DFT results

With HSE06, we obtain for the (1 0 0) face of FeCuCa2O3S [P4/nmm] (5.6 Å thin film) (remark: doubtful) a theoretical band gap of 0.74 eV.
Calculations on the (1 0 0) face of SrTe3 [P-421m] (7.8 Å thin film) with LDA yield an ionization energy of 5.42 eV.